ordered ZnGe<sub>0.5</sub>Si<sub>0.5</sub>Sb<sub>0.5</sub>P<sub>1.5</sub> (P1) / PBEsol / volume: 21.0 Å³ per atom